In-Ga-Zn oxide (amorphous, 2:3:1 metal atomic ratio), Ga atom (bonded to 4 O at 1.84 to 1.90 Å), defect-free, quenched sample 7; r²SCAN (remark: such values missed their lab check; a learned potential made the glass); ⁷¹Ga C_Q -16.9 MHz; quadrupole asymmetry parameter η 0.87
indium gallium oxide (amorphous, 1 In per 5 Ga), Ga atom (bonded to 4 O; 3.49 Å from the defect) at interstitial H (charge -1; as a hydroxyl; nearest metals Ga at 2.4 Å, In at 2.6 Å, Ga at 2.6 Å, Ga at 2.9 Å and In at 3.2 Å); r²SCAN (remark: such values missed their lab check; a learned potential made the glass; metals trap two of the electrons, and in HSE06 such forms are almost never as stable as charge +1; includes a lasting rearrangement of the glass; the sign means little, as η is near 1); ⁷¹Ga C_Q 11.9 MHz; quadrupole asymmetry parameter η 0.95